Zn₂Sn₂As₃P (space group C2, no. 5), electron transport by r2SCAN+SOC (remark: The undoped crystal's own electrons and holes change the coefficient by 10 μV/K or more up to 10¹⁸ per cm³ at 900 K, and the second set's often at heavier doping and lower temperature too. Those values hang on the gap, and on giving electrons and holes the same relaxation time. r2SCAN usually makes a gap too narrow. HSE06 gives these bands a gap of 0.95 eV) -> Seebeck coefficient at 600 K and a carrier concentration of 1e+18 cm⁻³ -221 μV K⁻¹, Seebeck coefficient at 600 K and a carrier concentration of 1e+19 cm⁻³ -105 μV K⁻¹, Seebeck coefficient at 600 K and a carrier concentration of 1e+20 cm⁻³ -127 μV K⁻¹
K₃VO(CO₃)(O₂)₂ (space group Cm, no. 8), electron transport by r2SCAN+SOC (remark: The electrons are so heavy that they may hop rather than move in bands, which the calculation assumes) -> Seebeck coefficient at 600 K and a carrier concentration of 1e+18 cm⁻³ -780 μV K⁻¹, Seebeck coefficient at 600 K and a carrier concentration of 1e+19 cm⁻³ -582 μV K⁻¹, Seebeck coefficient at 600 K and a carrier concentration of 1e+20 cm⁻³ -382 μV K⁻¹, Seebeck coefficient at 600 K and a carrier concentration of 1e+21 cm⁻³ -178 μV K⁻¹
LaTiAsO₂ (space group Cmcm, no. 63), holes by r2SCAN+SOC (remark: The undoped crystal's own electrons and holes change the coefficient by 10 μV/K or more up to 10¹⁹ per cm³ at 300 K, up to 10²⁰ at 600 K and up to 10²⁰ at 900 K, and the second set's often at heavier doping and lower temperature too. Those values, of which some even have their sign reversed, hang on the overlap, and on giving electrons and holes the same relaxation time. r2SCAN can close a real gap. HSE06 gives these bands a gap of 0.04 eV) -> Seebeck coefficient at 600 K and a carrier concentration of 1e+18 cm⁻³ -23 μV K⁻¹, Seebeck coefficient at 600 K and a carrier concentration of 1e+19 cm⁻³ -5 μV K⁻¹, Seebeck coefficient at 600 K and a carrier concentration of 1e+20 cm⁻³ 67 μV K⁻¹
Zn2SnO4 (space group Cmmm), holes by r2SCAN+SOC (remark: The undoped crystal's own electrons and holes change the coefficient by 10 μV/K or more up to 10¹⁸ per cm³ at 900 K, and the second set's often at heavier doping and lower temperature too. Those values hang on the gap, and on giving electrons and holes the same relaxation time. r2SCAN usually makes a gap too narrow. HSE06 gives these bands a gap of 2.49 eV) -> Seebeck coefficient at 600 K and a carrier concentration of 1e+18 cm⁻³ 808 μV K⁻¹, Seebeck coefficient at 600 K and a carrier concentration of 1e+19 cm⁻³ 609 μV K⁻¹, Seebeck coefficient at 600 K and a carrier concentration of 1e+20 cm⁻³ 411 μV K⁻¹, Seebeck coefficient at 600 K and a carrier concentration of 1e+21 cm⁻³ 213 μV K⁻¹
ErAgSi (space group P-62m), electrons by r2SCAN+SOC (remark: The undoped crystal's own electrons and holes change the coefficient by 10 μV/K or more up to 10²⁰ per cm³ at 300 K, up to 10²¹ at 600 K and up to 10²¹ at 900 K, and the second set's often at heavier doping and lower temperature too. Those values hang on the overlap, and on giving electrons and holes the same relaxation time. r2SCAN can close a real gap. In the DFT code and without spin-orbit coupling, HSE06 gives these bands no gap) -> Seebeck coefficient at 600 K and a carrier concentration of 1e+18 cm⁻³ -15 μV K⁻¹, Seebeck coefficient at 600 K and a carrier concentration of 1e+19 cm⁻³ -15 μV K⁻¹, Seebeck coefficient at 600 K and a carrier concentration of 1e+20 cm⁻³ -19 μV K⁻¹, Seebeck coefficient at 600 K and a carrier concentration of 1e+21 cm⁻³ -28 μV K⁻¹
Ag₂GaBSe₄ (space group I-4, no. 82), electron transport by HSE06+SOC -> Seebeck coefficient at 600 K and a carrier concentration of 1e+18 cm⁻³ -336 μV K⁻¹, Seebeck coefficient at 600 K and a carrier concentration of 1e+19 cm⁻³ -155 μV K⁻¹, Seebeck coefficient at 600 K and a carrier concentration of 1e+20 cm⁻³ -48 μV K⁻¹
BiGaRh₂S₆ (space group P2₁/m, no. 11), electron transport by r2SCAN+SOC (remark: The undoped crystal's own electrons and holes change the coefficient by 10 μV/K or more up to 10¹⁸ per cm³ at 600 K and up to 10¹⁹ at 900 K, and the second set's often at heavier doping and lower temperature too. Those values hang on the gap, and on giving electrons and holes the same relaxation time. r2SCAN usually makes a gap too narrow. HSE06 gives these bands a gap of 1.55 eV) -> Seebeck coefficient at 600 K and a carrier concentration of 1e+18 cm⁻³ -663 μV K⁻¹, Seebeck coefficient at 600 K and a carrier concentration of 1e+19 cm⁻³ -477 μV K⁻¹, Seebeck coefficient at 600 K and a carrier concentration of 1e+20 cm⁻³ -280 μV K⁻¹, Seebeck coefficient at 600 K and a carrier concentration of 1e+21 cm⁻³ -101 μV K⁻¹
Mg₂CdTe₃ (space group Cc, no. 9), electron transport by r2SCAN+SOC -> Seebeck coefficient at 600 K and a carrier concentration of 1e+18 cm⁻³ -366 μV K⁻¹, Seebeck coefficient at 600 K and a carrier concentration of 1e+19 cm⁻³ -181 μV K⁻¹, Seebeck coefficient at 600 K and a carrier concentration of 1e+20 cm⁻³ -59 μV K⁻¹
C₄H₁₄CaN₂O₇ (space group P-1, no. 2), electron transport by HSE06+SOC -> Seebeck coefficient at 600 K and a carrier concentration of 1e+18 cm⁻³ -710 μV K⁻¹, Seebeck coefficient at 600 K and a carrier concentration of 1e+19 cm⁻³ -512 μV K⁻¹, Seebeck coefficient at 600 K and a carrier concentration of 1e+20 cm⁻³ -312 μV K⁻¹, Seebeck coefficient at 600 K and a carrier concentration of 1e+21 cm⁻³ -106 μV K⁻¹
MgAuO₂ (space group Cmmm, no. 65), electron transport by HSE06+SOC -> Seebeck coefficient at 600 K and a carrier concentration of 1e+18 cm⁻³ 167 μV K⁻¹, Seebeck coefficient at 600 K and a carrier concentration of 1e+19 cm⁻³ -114 μV K⁻¹, Seebeck coefficient at 600 K and a carrier concentration of 1e+20 cm⁻³ -374 μV K⁻¹, Seebeck coefficient at 600 K and a carrier concentration of 1e+21 cm⁻³ -189 μV K⁻¹
YAuPb (space group F-43m), electrons by r2SCAN+SOC (remark: The undoped crystal's own electrons and holes change the coefficient by 10 μV/K or more up to 10²⁰ per cm³ at 300 K, up to 10²⁰ at 600 K and up to 10²⁰ at 900 K, and the second set's often at heavier doping and lower temperature too. Those values hang on the overlap, and on giving electrons and holes the same relaxation time. r2SCAN can close a real gap. HSE06 gives these bands no gap) -> Seebeck coefficient at 600 K and a carrier concentration of 1e+18 cm⁻³ -39 μV K⁻¹, Seebeck coefficient at 600 K and a carrier concentration of 1e+19 cm⁻³ -43 μV K⁻¹, Seebeck coefficient at 600 K and a carrier concentration of 1e+20 cm⁻³ -79 μV K⁻¹, Seebeck coefficient at 600 K and a carrier concentration of 1e+21 cm⁻³ -81 μV K⁻¹
Th₂B₂C₃ (space group Pnnm, no. 58), electron transport by HSE06+SOC -> Seebeck coefficient at 600 K and a carrier concentration of 1e+18 cm⁻³ -21 μV K⁻¹, Seebeck coefficient at 600 K and a carrier concentration of 1e+19 cm⁻³ -21 μV K⁻¹, Seebeck coefficient at 600 K and a carrier concentration of 1e+20 cm⁻³ -21 μV K⁻¹, Seebeck coefficient at 600 K and a carrier concentration of 1e+21 cm⁻³ -21 μV K⁻¹
SrBiGaO₅ (space group C2/c, no. 15), holes by r2SCAN+SOC -> Seebeck coefficient at 600 K and a carrier concentration of 1e+18 cm⁻³ 781 μV K⁻¹, Seebeck coefficient at 600 K and a carrier concentration of 1e+19 cm⁻³ 582 μV K⁻¹, Seebeck coefficient at 600 K and a carrier concentration of 1e+20 cm⁻³ 384 μV K⁻¹, Seebeck coefficient at 600 K and a carrier concentration of 1e+21 cm⁻³ 184 μV K⁻¹
NaTbO₂ (space group I4₁/amd, no. 141), electron transport by r2SCAN+SOC -> Seebeck coefficient at 600 K and a carrier concentration of 1e+18 cm⁻³ -532 μV K⁻¹, Seebeck coefficient at 600 K and a carrier concentration of 1e+19 cm⁻³ -339 μV K⁻¹, Seebeck coefficient at 600 K and a carrier concentration of 1e+20 cm⁻³ -171 μV K⁻¹, Seebeck coefficient at 600 K and a carrier concentration of 1e+21 cm⁻³ -55 μV K⁻¹
La₂Te₄O₁₁ (space group C2/c, no. 15), holes by HSE06+SOC -> Seebeck coefficient at 600 K and a carrier concentration of 1e+18 cm⁻³ 669 μV K⁻¹, Seebeck coefficient at 600 K and a carrier concentration of 1e+19 cm⁻³ 471 μV K⁻¹, Seebeck coefficient at 600 K and a carrier concentration of 1e+20 cm⁻³ 276 μV K⁻¹, Seebeck coefficient at 600 K and a carrier concentration of 1e+21 cm⁻³ 108 μV K⁻¹
CaFe2O4-type SrIn₂O₄, holes by r2SCAN+SOC -> Seebeck coefficient at 600 K and a carrier concentration of 1e+18 cm⁻³ 849 μV K⁻¹, Seebeck coefficient at 600 K and a carrier concentration of 1e+19 cm⁻³ 651 μV K⁻¹, Seebeck coefficient at 600 K and a carrier concentration of 1e+20 cm⁻³ 453 μV K⁻¹, Seebeck coefficient at 600 K and a carrier concentration of 1e+21 cm⁻³ 254 μV K⁻¹